DFT results

compound; symmetry; functional; V/N [Å3/atom]
Ca3Ir2B; C2/c; GGA-PBEsol; 21.4
AgAl₆; R3̄m; PET-MAD-S 1.6 (machine-learned potential); 16.1
BaCdOS; P6₃mc; r2SCAN meta-GGA; 23.9
VMo3; Fm-3m; r²SCAN+SOC; 15.0